DFT results

Q: What does LAK on r²SCAN geometries give for an O atom (bonded to 2 In and 1 Zn at 1.97 to 2.20 Å) in amorphous InGaZnO4 with a low mass density of 4.75 g cm⁻³ (non-defective cell, melt-quench realization 1) (remark: such values missed their lab check; a learned potential made the glass)?
A: The electric quadrupole coupling constant C_Q of the O-17 nucleus is 5.49 MHz.